Computed values

Ca6Eu (R-3, No. 148), biaxial ε_∥ = +2.4%, (0001) plane / PBEsol / unit cell dimension a: 16.52 angstrom / unit cell dimension c: 3.699 angstrom / ρ_calc: 2.237 g/cc / mean nearest-neighbour distance: 3.699 angstrom / minimum distance from Eu to its nearest neighbors: 3.699 angstrom / longest Eu–neighbour distance in the first coordination sphere: 3.808 angstrom
Ti3NbFe (C2/m) / r2SCAN / unit cell dimension a: 15.73 angstrom / unit cell dimension b: 2.994 angstrom / unit cell dimension c: 6.758 angstrom / ρ_calc: 6.255 g/cc / mean nearest-neighbour distance: 2.596 angstrom / conventional unit cell angle β: 102.8 degrees
In8NAs7 (R3), +1.5% shear strain between [1-100] and [0001] / r2SCAN / strain energy: 0.513 meV/atom / σ_shear: 0.454 GPa
wurtzite-derived Zn2PN3, +2.4% axial strain along [100] at fixed cross-section / GLLB-SC / average electron effective mass: 0.32 mₑ